Relaxed structures from a DFT study of interstitial H near the interface of Al2O3 on Ge(001)

They can include metastable forms and reference structures, such as a clean host or a free molecule. Learned potentials proposed many of the starting structures, and made any amorphous part.

A periodic cell (Al52Ge96H5O90, charge -1), relaxed in r2SCAN:
243
Lattice="11.3521 0 0 0 11.3521 0 0.9681 0.4424 29.8057" pbc="T T T"
O 8.558 8.777 0.077
Ge 4.445 4.259 0.441
Ge 5.123 10.569 0.431
Ge 2.176 2.038 0.495
Ge 7.497 1.435 0.754
Ge 10.635 4.862 0.799
Ge 1.107 6.533 0.833
Ge 7.504 7.458 0.85
Ge 9.937 9.677 0.944
Ge 3.346 0.272 1.803
Ge 5.946 2.933 1.929
Ge 0.34 2.969 1.898
Ge 3.115 5.719 1.962
Ge 5.861 8.785 2.003
Ge 8.86 5.832 2.116
Ge 0.287 8.441 2.144
Ge 8.825 0.069 2.233
Ge 1.815 10.098 3.27
Ge 10.333 1.556 3.433
Ge 7.35 4.381 3.379
Ge 4.49 7.234 3.359
Ge 4.608 1.54 3.47
Ge 1.771 4.275 3.458
Ge 7.361 9.993 3.563
Ge 10.193 7.202 3.655
Ge 0.383 0.095 4.798
Ge 8.788 2.933 4.794
Ge 5.942 5.814 4.794
Ge 3.075 8.611 4.799
Ge 5.971 0.108 4.911
Ge 3.165 2.909 4.899
Ge 0.326 5.71 4.888
Ge 8.784 8.631 5.001
Ge 1.741 1.494 6.308
Ge 7.409 1.537 6.293
Ge 10.209 4.324 6.264
Ge 4.563 4.384 6.265
Ge 1.709 7.192 6.283
Ge 7.348 7.172 6.319
Ge 4.517 10.011 6.252
Ge 10.271 10.084 6.285
Ge 8.824 0.115 7.7
Ge 0.274 2.918 7.689
Ge 5.959 2.948 7.683
Ge 3.123 5.762 7.683
Ge 8.806 5.751 7.692
Ge 0.272 8.599 7.684
Ge 5.932 8.621 7.698
Ge 3.145 11.419 7.712
Ge 4.558 1.515 9.126
Ge 10.226 1.521 9.134
Ge 7.393 4.339 9.107
Ge 1.7 4.352 9.114
Ge 4.522 7.194 9.1
Ge 10.206 7.186 9.131
Ge 1.692 10.016 9.095
Ge 7.382 10.039 9.112
Ge 3.065 2.877 10.521
Ge 8.793 2.925 10.543
Ge 5.973 5.785 10.472
Ge 11.636 5.767 10.549
Ge 3.087 8.599 10.502
Ge 8.767 8.599 10.537
Ge 11.66 11.45 10.513
Ge 5.994 11.471 10.552
Ge 4.54 4.347 11.818
Ge 4.494 10.04 11.881
Ge 10.209 10.071 11.894
Ge 1.669 1.483 12.028
Ge 7.421 1.525 12.024
Ge 10.236 4.309 11.962
Ge 1.683 7.232 11.979
Ge 7.332 7.176 11.964
Ge 5.918 3.008 13.313
Ge 3.155 5.732 13.258
Ge 8.798 5.732 13.322
Ge 5.843 8.621 13.302
Ge 11.608 8.727 13.364
Ge 3.116 11.384 13.396
Ge 8.924 11.467 13.428
Ge 11.521 2.818 13.468
Ge 1.773 4.274 14.643
Ge 7.315 10.05 14.611
Ge 4.63 1.454 14.721
Ge 10.166 7.258 14.678
Ge 7.446 4.275 14.792
Ge 4.455 7.165 14.758
Ge 1.637 10.114 14.934
Ge 10.111 1.577 15.166
Ge 11.724 5.831 15.835
Ge 6.414 0.455 15.992
Ge 6.241 6.013 15.983
Ge 8.54 8.539 16.017
Ge 3.086 2.755 16.094
Ge 2.76 8.313 16.156
Ge 7.947 2.405 16.364
Ge 0.555 0.392 16.574
O 7.437 7.208 16.687
O 1.444 7.024 16.837
H 11.009 5.142 17.011
O 1.76 1.867 17.103
O 6.365 3.108 17.395
O 9.098 9.454 17.376
H 5.862 11.443 17.357
O 3.56 9.066 17.489
O 3.561 3.519 17.647
O 5.754 5.818 17.721
O 8.703 2.293 18.073
O 11.707 10.975 18.113
O 6.477 9.139 18.204
Al 5.239 4.19 18.383
Al 6.6 7.317 18.518
Al 1.845 3.11 18.563
Al 0.971 6.736 18.58
Al 4.78 9.15 18.683
O 1.666 5.064 18.825
Al 7.046 2.4 18.979
O 11.416 3.03 18.987
Al 8.329 9.35 18.972
O 1.256 8.288 19.229
O 5.758 1.291 19.271
O 10.735 6.184 19.334
O 8.129 7.551 19.391
Al 11.69 9.752 19.393
Al 9.87 2.2 19.525
O 5.069 7.655 19.576
O 6.632 3.948 19.743
O 4.365 4.741 19.826
O 10.046 9.151 19.837
O 4.454 10.372 19.925
Al 11.213 4.559 20.025
O 7.704 10.64 20.046
O 2.486 2.992 20.231
Al 6.018 11.275 20.214
Al 2.707 4.908 20.326
Al 9.773 7.421 20.307
O 8.106 1.866 20.355
O 10.269 0.68 20.564
O 9.775 3.721 20.68
O 1.355 10.676 20.717
Al 5.624 4.411 21.123
O 2.971 6.559 21.07
Al 3.097 10.46 21.087
O 1.059 4.965 21.294
Al 4.534 7.483 21.261
Al 8.552 11.658 21.333
Al 8.407 3.11 21.593
Al 11.626 0.432 21.662
O 5.655 6.105 21.706
O 11.177 7.399 21.701
O 8.782 6.981 21.818
Al 2.737 2.378 21.871
Al 1.405 6.63 21.891
O 3.452 0.64 22.02
O 3.514 8.981 22.011
O 6.263 11.494 21.997
O 4.582 3.279 22.062
O 6.249 8.499 22.102
O 0.979 1.884 22.339
Al 7.077 6.965 22.273
O 7.275 4.195 22.355
O 8.835 1.661 22.573
O 8.5 10.347 22.684
Al 10.056 7.138 23.032
Al 4.91 0.591 23.063
Al 6.753 9.864 23.091
O 11.275 10.902 23.19
O 2.594 3.247 23.501
O 1.745 6.746 23.553
Al 4.315 3.455 23.805
Al 3.843 9.066 23.769
O 7.4 6.428 23.947
O 5.113 10.37 23.878
Al 9.755 10.258 23.957
Al 0.921 2.693 24.052
Al 7.121 4.573 24.101
O 10.406 5.822 24.2
O 10.037 8.483 24.172
O 4.854 1.826 24.311
Al 8.909 1.838 24.274
O 10.316 2.912 24.432
O 4.455 7.6 24.374
O 5.318 4.762 24.535
O 7.413 2.735 24.591
Al 1.055 10.938 24.593
Al 0.812 5.956 24.686
O 2.594 10.041 24.653
O 7.161 9.114 24.816
O 9.099 11.582 25.038
O 1.328 1.255 25.088
O 0.871 4.27 25.15
Al 9.965 4.451 25.34
Al 4.916 6.349 25.431
Al 7.652 7.459 25.36
O 8.185 4.705 25.66
O 11.254 10.074 25.654
Al 10.728 8.247 25.927
Al 5.201 1.472 26.05
O 12.039 7.004 26.099
Al 6.425 9.947 26.249
O 6.6 11.714 26.157
Al 7.358 3.225 26.332
O 9.059 7.634 26.389
Al 3.261 10.185 26.381
O 3.738 0.617 26.47
O 6.359 6.882 26.459
O 2.728 3.149 26.67
O 3.752 5.928 26.686
Al 8.357 11.661 26.708
Al 2.135 1.478 26.834
O 5.73 2.946 26.822
O 8.596 2.123 26.934
Al 0.933 3.888 26.92
O 4.885 9.598 26.922
O 10.456 4.198 27.03
O 2.731 8.559 26.974
Al 2.127 6.888 27.272
O 7.938 9.944 27.295
O 1.726 11.012 27.265
O 11.849 2.216 27.441
Al 11.386 10.441 27.489
Al 3.425 4.432 27.606
O 10.747 8.821 27.674
O 9.95 11.568 27.719
Al 10.133 2.57 27.793
O 1.745 5.153 27.836
Al 9.002 8.639 27.949
Al 6.434 6.823 28.277
Al 3.879 8.625 28.441
H 9.688 11.544 28.652
O 2.584 1.456 28.932
O 6.382 5.193 28.878
O 8.021 7.48 28.903
H 5.692 10.47 28.888
O 2.535 7.365 28.979
O 5.241 7.761 29.022
Al 2.184 11.115 29.056
O 4.017 3.897 29.237
H 11.037 5.091 29.215
O 11.811 10.755 29.322
O 3.359 9.977 29.422
O 9.641 2.57 29.456
O 7.501 0.671 29.632

A periodic cell (Al52Ge96H5O90, charge +1), relaxed in r2SCAN:
243
Lattice="11.3521 0 0 0 11.3521 0 0.9681 0.4424 29.8057" pbc="T T T"
O 8.429 8.876 0.063
Ge 4.251 10.36 0.295
Ge 4.366 4.244 0.502
Ge 1.991 1.999 0.609
Ge 7.666 1.549 0.682
Ge 10.523 4.974 0.7
Ge 1.076 6.569 0.805
Ge 7.341 7.55 0.822
Ge 9.892 9.688 0.89
Ge 5.91 2.882 1.876
Ge 0.178 3.095 1.893
Ge 5.529 8.792 1.891
Ge 3.03 5.718 2.001
Ge 3.136 0.296 2.063
Ge 8.756 5.93 2.073
Ge 0.187 8.436 2.146
Ge 8.765 0.044 2.203
Ge 7.293 4.395 3.328
Ge 10.23 1.583 3.411
Ge 4.413 7.212 3.386
Ge 7.172 9.983 3.434
Ge 1.602 10.123 3.352
Ge 4.586 1.558 3.515
Ge 1.67 4.295 3.468
Ge 10.107 7.203 3.657
Ge 8.736 2.985 4.789
Ge 5.873 5.8 4.791
Ge 3.018 8.662 4.796
Ge 0.235 0.142 4.857
Ge 5.937 0.11 4.917
Ge 3.102 2.943 4.895
Ge 0.257 5.739 4.901
Ge 8.656 8.665 4.92
Ge 1.681 1.517 6.298
Ge 7.355 1.563 6.279
Ge 4.49 4.407 6.274
Ge 10.159 4.352 6.274
Ge 1.632 7.24 6.269
Ge 7.283 7.189 6.286
Ge 4.463 10.041 6.254
Ge 10.121 10.1 6.274
Ge 8.757 0.16 7.721
Ge 11.584 2.949 7.686
Ge 5.913 2.977 7.68
Ge 3.072 5.827 7.681
Ge 8.752 5.789 7.677
Ge 5.881 8.638 7.682
Ge 11.544 8.647 7.671
Ge 3.089 11.449 7.703
Ge 4.51 1.536 9.113
Ge 10.19 1.554 9.132
Ge 1.653 4.389 9.099
Ge 7.355 4.371 9.095
Ge 4.484 7.233 9.103
Ge 10.152 7.215 9.121
Ge 1.64 10.047 9.079
Ge 7.32 10.063 9.104
Ge 3.045 2.93 10.515
Ge 8.761 2.963 10.532
Ge 5.943 5.82 10.464
Ge 11.603 5.81 10.543
Ge 3.047 8.639 10.493
Ge 8.734 8.644 10.534
Ge 11.627 11.485 10.504
Ge 5.953 11.504 10.552
Ge 4.521 4.386 11.816
Ge 10.209 4.34 11.949
Ge 4.46 10.07 11.875
Ge 10.188 10.104 11.887
Ge 1.645 1.514 12.007
Ge 7.398 1.555 12.009
Ge 7.306 7.207 11.955
Ge 1.66 7.265 11.97
Ge 3.141 5.773 13.249
Ge 5.904 3.04 13.298
Ge 8.792 5.776 13.318
Ge 5.831 8.665 13.301
Ge 11.593 8.762 13.35
Ge 3.105 11.43 13.393
Ge 8.912 11.507 13.414
Ge 11.519 2.864 13.457
Ge 1.774 4.309 14.636
Ge 7.319 10.083 14.605
Ge 4.632 1.487 14.714
Ge 4.449 7.196 14.748
Ge 10.168 7.295 14.675
Ge 7.428 4.312 14.766
Ge 1.618 10.147 14.917
Ge 10.106 1.611 15.146
Ge 11.742 5.878 15.831
Ge 6.428 0.494 15.982
Ge 6.246 6.052 15.977
Ge 8.546 8.573 16.015
Ge 3.099 2.792 16.087
Ge 2.768 8.358 16.147
Ge 7.932 2.464 16.362
Ge 0.563 0.437 16.563
O 7.458 7.23 16.665
O 1.479 7.059 16.817
H 11.023 5.193 17.005
O 1.771 1.901 17.077
O 6.383 3.129 17.374
O 9.118 9.488 17.362
H 5.903 11.529 17.37
O 3.595 9.116 17.454
O 3.585 3.543 17.633
O 5.774 5.841 17.709
O 8.717 2.324 18.046
O 11.719 11.002 18.086
O 6.499 9.155 18.182
Al 5.259 4.216 18.383
Al 6.621 7.341 18.522
Al 1.861 3.137 18.56
Al 1.006 6.758 18.581
Al 4.803 9.173 18.667
O 1.698 5.086 18.808
Al 7.067 2.413 18.973
O 11.433 3.055 18.97
Al 8.364 9.367 18.97
O 5.788 1.291 19.24
O 1.296 8.323 19.192
O 10.769 6.208 19.328
O 8.154 7.571 19.384
Al 11.718 9.776 19.375
Al 9.891 2.221 19.515
O 5.085 7.674 19.558
O 6.641 3.96 19.722
O 4.385 4.761 19.822
O 10.079 9.164 19.823
O 4.479 10.387 19.913
Al 11.228 4.579 20.023
O 7.729 10.655 20.031
O 2.512 3.003 20.218
Al 6.044 11.287 20.209
O 8.133 1.883 20.337
Al 2.727 4.92 20.322
Al 9.803 7.436 20.313
O 10.295 0.695 20.542
O 9.793 3.738 20.668
O 1.387 10.694 20.69
Al 5.649 4.421 21.12
O 2.985 6.571 21.066
Al 3.125 10.468 21.077
Al 4.552 7.486 21.24
O 1.082 4.969 21.285
Al 8.581 11.666 21.319
Al 11.653 0.444 21.638
Al 8.433 3.12 21.588
O 5.677 6.118 21.694
O 11.203 7.397 21.708
O 8.81 6.979 21.818
Al 2.768 2.382 21.859
Al 1.428 6.626 21.907
O 3.482 0.642 22.019
O 3.551 8.983 21.997
O 6.29 11.501 21.99
O 4.611 3.282 22.054
O 6.273 8.504 22.114
O 1.008 1.888 22.324
O 7.295 4.209 22.339
Al 7.103 6.969 22.271
O 8.858 1.669 22.558
O 8.531 10.337 22.653
Al 10.084 7.114 23.043
Al 4.941 0.593 23.062
Al 6.793 9.87 23.091
O 11.31 10.888 23.153
O 2.626 3.24 23.493
O 1.768 6.737 23.57
Al 3.898 9.054 23.745
Al 4.347 3.453 23.799
O 7.425 6.433 23.947
Al 9.787 10.244 23.922
O 5.154 10.372 23.886
Al 0.949 2.694 24.036
Al 7.16 4.579 24.094
O 10.443 5.801 24.224
O 10.059 8.47 24.175
O 4.893 1.828 24.314
Al 8.939 1.837 24.262
O 10.366 2.898 24.418
O 4.475 7.602 24.419
O 5.349 4.758 24.539
Al 1.092 10.912 24.546
O 7.445 2.753 24.574
O 2.643 10.033 24.625
Al 0.843 5.939 24.706
O 7.2 9.118 24.836
O 9.121 11.566 24.983
O 1.377 1.232 25.058
O 0.948 4.255 25.174
Al 10.005 4.412 25.373
Al 4.95 6.327 25.442
Al 7.693 7.457 25.36
O 11.325 10.048 25.623
O 8.227 4.716 25.665
Al 10.779 8.26 25.932
Al 5.267 1.479 26.049
O 12.082 6.989 26.135
O 6.67 11.732 26.182
Al 7.402 3.235 26.321
Al 6.498 9.979 26.264
Al 3.322 10.173 26.324
O 9.103 7.629 26.395
O 3.802 0.597 26.459
O 6.397 6.869 26.469
Al 2.2 1.459 26.735
O 2.842 3.123 26.679
Al 8.503 11.681 26.705
O 3.83 5.911 26.762
O 8.631 2.149 26.895
O 5.775 2.955 26.851
Al 0.99 3.864 26.949
O 2.82 8.536 26.943
O 10.531 4.064 27.031
O 4.952 9.613 26.966
Al 2.179 6.86 27.277
O 7.996 9.965 27.331
O 1.796 10.972 27.266
Al 11.358 10.534 27.449
O 12.035 2.183 27.491
O 10.089 11.732 27.607
Al 10.25 2.296 27.738
Al 3.504 4.378 27.659
O 10.765 8.878 27.681
O 1.821 5.123 27.888
Al 9.034 8.628 27.93
Al 6.45 6.794 28.268
Al 4.002 8.585 28.322
O 6.214 5.18 28.888
O 8.043 7.442 28.886
O 2.57 7.443 28.979
Al 2.224 11.05 29.014
O 2.682 1.353 29.067
H 10.962 5.153 29.109
O 5.327 7.803 29.059
O 7.828 0.648 29.228
O 11.893 10.686 29.343
H 8.323 11.156 29.27
H 6.836 11.715 29.303
O 9.781 2.693 29.422
O 3.938 3.776 29.411
O 3.588 10.01 29.417

A periodic cell (Al52Ge96H5O90, charge +1), relaxed in r2SCAN:
243
Lattice="11.3521 0 0 0 11.3521 0 0.9681 0.4424 29.8057" pbc="T T T"
O 8.474 8.789 0.069
Ge 7.623 1.441 0.481
Ge 4.383 4.21 0.494
Ge 4.13 10.178 0.526
Ge 1.975 2.006 0.556
Ge 10.533 4.955 0.655
Ge 1.085 6.55 0.779
Ge 7.392 7.474 0.8
Ge 9.895 9.671 0.878
Ge 5.974 2.83 1.793
Ge 0.166 3.079 1.862
Ge 5.603 8.697 1.912
Ge 3.028 5.684 1.976
Ge 8.721 0.042 2.112
Ge 3.091 0.359 2.081
Ge 8.781 5.873 2.072
Ge 0.194 8.418 2.119
Ge 7.284 4.355 3.296
Ge 1.596 10.1 3.343
Ge 10.196 1.553 3.353
Ge 1.662 4.273 3.446
Ge 4.381 7.179 3.381
Ge 7.189 9.996 3.417
Ge 4.63 1.579 3.48
Ge 10.115 7.19 3.636
Ge 0.22 0.139 4.821
Ge 8.735 2.966 4.761
Ge 5.881 5.782 4.764
Ge 3.016 8.655 4.791
Ge 5.932 0.103 4.899
Ge 3.108 2.928 4.867
Ge 0.254 5.721 4.884
Ge 8.655 8.648 4.896
Ge 4.465 10.034 6.243
Ge 10.12 10.088 6.249
Ge 1.677 1.506 6.269
Ge 7.359 1.551 6.262
Ge 10.154 4.334 6.254
Ge 4.489 4.397 6.251
Ge 1.628 7.223 6.255
Ge 7.282 7.176 6.266
Ge 8.76 0.148 7.704
Ge 11.585 2.938 7.666
Ge 5.913 2.969 7.661
Ge 3.074 5.816 7.666
Ge 8.751 5.776 7.659
Ge 5.884 8.628 7.667
Ge 11.541 8.638 7.654
Ge 3.083 11.441 7.684
Ge 4.505 1.529 9.096
Ge 10.191 1.546 9.117
Ge 1.651 4.38 9.085
Ge 7.352 4.364 9.081
Ge 4.484 7.225 9.09
Ge 10.149 7.205 9.105
Ge 1.636 10.04 9.065
Ge 7.321 10.054 9.091
Ge 3.045 2.924 10.504
Ge 8.761 2.957 10.519
Ge 5.942 5.814 10.454
Ge 11.602 5.804 10.53
Ge 3.046 8.633 10.48
Ge 8.735 8.637 10.525
Ge 5.952 11.499 10.536
Ge 11.626 11.479 10.494
Ge 4.519 4.381 11.808
Ge 10.208 4.336 11.939
Ge 7.305 7.202 11.947
Ge 4.459 10.066 11.863
Ge 10.185 10.101 11.881
Ge 1.643 1.51 11.998
Ge 7.396 1.552 11.999
Ge 1.658 7.261 11.96
Ge 3.14 5.771 13.242
Ge 5.904 3.038 13.293
Ge 8.791 5.774 13.313
Ge 5.83 8.663 13.293
Ge 11.593 8.76 13.344
Ge 3.105 11.428 13.387
Ge 8.909 11.508 13.409
Ge 11.517 2.862 13.451
Ge 1.772 4.31 14.631
Ge 7.316 10.085 14.601
Ge 4.629 1.488 14.71
Ge 4.447 7.196 14.741
Ge 10.166 7.296 14.671
Ge 7.428 4.311 14.765
Ge 1.615 10.148 14.914
Ge 10.101 1.615 15.148
Ge 11.741 5.88 15.829
Ge 6.422 0.493 15.982
Ge 6.246 6.056 15.974
Ge 8.545 8.579 16.015
Ge 3.098 2.796 16.088
Ge 2.766 8.359 16.145
Ge 7.92 2.467 16.378
Ge 0.56 0.443 16.565
O 7.455 7.237 16.662
O 1.478 7.062 16.815
H 11.023 5.194 17.003
O 1.767 1.91 17.078
O 6.385 3.133 17.376
O 3.599 9.12 17.446
O 9.115 9.496 17.359
H 5.893 11.53 17.37
O 3.585 3.549 17.631
O 5.772 5.85 17.705
O 8.713 2.322 18.062
O 11.723 11.007 18.087
O 6.5 9.165 18.182
Al 5.259 4.225 18.386
Al 6.62 7.351 18.522
Al 1.855 3.147 18.563
Al 1.003 6.763 18.582
Al 4.803 9.184 18.665
O 1.698 5.092 18.807
Al 7.07 2.422 18.992
O 11.427 3.064 18.977
Al 8.366 9.378 18.973
O 5.795 1.293 19.236
O 1.296 8.329 19.189
O 10.767 6.212 19.331
O 8.154 7.58 19.382
Al 11.719 9.782 19.38
Al 9.886 2.226 19.535
O 5.084 7.685 19.556
O 6.635 3.976 19.714
O 4.383 4.772 19.823
O 10.08 9.17 19.82
O 4.478 10.399 19.909
Al 11.225 4.585 20.034
O 7.733 10.662 20.042
O 2.511 3.012 20.217
Al 6.047 11.292 20.212
Al 2.726 4.929 20.324
Al 9.802 7.444 20.315
O 8.127 1.901 20.368
O 10.282 0.703 20.556
O 9.801 3.74 20.693
O 1.381 10.701 20.697
Al 5.654 4.433 21.12
O 2.984 6.582 21.064
Al 3.123 10.481 21.074
Al 4.551 7.496 21.239
O 1.084 4.982 21.288
Al 8.566 0.323 21.352
Al 11.64 0.448 21.649
Al 8.451 3.119 21.631
O 5.681 6.132 21.691
O 11.2 7.41 21.706
O 8.809 6.993 21.819
Al 2.765 2.386 21.856
Al 1.427 6.642 21.905
O 3.486 0.652 22.015
O 3.55 8.995 21.988
O 6.297 11.519 21.991
O 4.621 3.288 22.05
O 6.274 8.521 22.119
O 1.005 1.894 22.323
O 7.303 4.223 22.342
Al 7.102 6.986 22.273
O 8.857 1.668 22.601
O 8.526 10.351 22.685
Al 10.082 7.134 23.045
Al 4.946 0.611 23.061
Al 6.793 9.88 23.11
O 11.289 10.905 23.165
O 2.63 3.244 23.481
O 1.764 6.761 23.568
Al 3.898 9.071 23.734
Al 4.348 3.462 23.795
O 5.151 10.389 23.883
Al 0.949 2.703 24.032
O 7.419 6.453 23.95
Al 9.77 10.272 23.977
Al 7.161 4.594 24.095
O 10.444 5.812 24.221
O 10.047 8.481 24.184
O 4.896 1.842 24.318
Al 8.928 1.833 24.319
O 10.363 2.908 24.432
O 4.476 7.619 24.404
O 5.349 4.775 24.525
Al 1.089 10.923 24.539
O 7.434 2.777 24.588
O 2.639 10.041 24.615
Al 0.843 5.949 24.697
O 7.192 9.138 24.854
O 1.377 1.24 25.056
O 9.084 11.57 25.054
O 0.972 4.266 25.155
Al 9.999 4.427 25.376
Al 4.962 6.346 25.42
Al 7.698 7.478 25.364
O 11.32 10.058 25.612
O 8.225 4.745 25.667
Al 10.78 8.265 25.933
Al 5.261 1.506 26.059
O 12.086 6.99 26.135
O 6.655 0.411 26.234
Al 7.393 3.269 26.331
Al 6.508 10.006 26.288
Al 3.325 10.178 26.309
O 3.804 0.6 26.448
O 9.105 7.638 26.402
O 6.396 6.887 26.465
O 2.874 3.123 26.643
Al 2.211 1.466 26.725
O 3.849 5.923 26.741
O 5.751 3.006 26.848
O 8.653 2.212 26.885
Al 1.023 3.881 26.928
O 2.823 8.539 26.933
Al 8.465 11.735 26.855
O 10.566 4.098 27.021
O 4.949 9.624 26.973
Al 2.197 6.851 27.259
O 1.8 10.968 27.258
O 7.984 9.964 27.371
Al 11.354 10.554 27.43
O 12.072 2.213 27.496
O 10.129 0.429 27.595
Al 3.563 4.368 27.619
Al 10.282 2.33 27.732
O 10.768 8.897 27.672
O 1.867 5.116 27.876
Al 9.04 8.636 27.937
Al 6.445 6.807 28.259
Al 4.009 8.578 28.301
O 6.173 5.195 28.863
O 8.055 7.41 28.873
O 2.722 1.322 29.042
O 2.598 7.424 28.961
Al 2.222 11.03 29.002
O 7.795 0.783 29.055
H 10.962 5.156 29.064
O 5.353 7.847 29.064
H 5.81 11.177 29.116
O 11.896 10.683 29.34
H 7.92 11.214 29.319
O 9.823 2.731 29.417
O 3.951 3.754 29.393
O 3.554 9.956 29.465
